Formula, Case, Functional, Remark, Electronic energy of the singlet relative to the triplet [eV]
gaseous In(NMe3)⁻, "triplet, anion of: (trimethylamine)indium", ωB97M-V//ωB97X-D3(BJ), "the singlet is spin-contaminated, so the true gap is probably about twice this; more diffuse functions might bind the anion more; the ion is at best metastable", 0.11
gaseous ZrH⁻, "triplet, anion of: zirconium monohydride", B2GP-PLYP-D3(BJ)//ωB97X-D3(BJ), "the singlet is spin-contaminated, so the true gap is probably about twice this; spin-contaminated", 0.34
gaseous V(NH2)3, name: triamidovanadium, PBE0-D3(BJ)//ωB97X-D3(BJ), "the singlet is spin-contaminated, so the true gap is probably about twice this", 0.42
gaseous WCl2Br2, name: dibromodichlorotungsten, r2SCAN-D4//ωB97X-D3(BJ), "the singlet is spin-contaminated, so the true gap is probably about twice this", 0.37
gaseous Ta(OEt)2⁻, "triplet, anion of: diethoxotantalum", r2SCAN-D4//ωB97X-D3(BJ), "the singlet is spin-contaminated, so the true gap is probably about twice this; a ground state's spin is unsure", -0.07
gaseous MoCl4(NH2)⁻, "triplet, anion of: amidotetrachloromolybdenum", ωB97M-V//ωB97X-D3(BJ), "the singlet is spin-contaminated, so the true gap is probably about twice this", 0.36
gaseous Ru(EtCp)⁻, "triplet, anion of: (ethylcyclopentadienyl)ruthenium", r2SCAN-D4//ωB97X-D3(BJ), "the singlet is spin-contaminated, so the true gap is probably about twice this; a ground state's spin is unsure", 0.28
gaseous Sb(NH2), name: amidoantimony, ωB97M-V//ωB97X-D3(BJ), "the singlet is spin-contaminated, so the true gap may differ much; a ground state's spin is unsure", 0.12
gaseous WCl2(OH)⁻, "triplet, anion of: dichloro(hydroxo)tungsten", r2SCAN-D4//ωB97X-D3(BJ), "the singlet is spin-contaminated, so the true gap is probably about twice this; a ground state's spin is unsure", 0.27
gaseous TiCp2, name: bis(cyclopentadienyl)titanium, B2GP-PLYP-D3(BJ)//ωB97X-D3(BJ), "the singlet is spin-contaminated, so the true gap is probably about twice this", 0.27
gaseous Ir(CO)⁺, "triplet, cation of: carbonyliridium", ωB97M-V//ωB97X-D3(BJ), "the singlet is spin-contaminated, so the true gap is probably about twice this", 0.22
gaseous Ta(NEtMe), name: (ethylmethylamido)tantalum, B2GP-PLYP-D3(BJ)//ωB97X-D3(BJ), "the singlet is spin-contaminated, so the true gap is probably about twice this; spin-contaminated", 0.33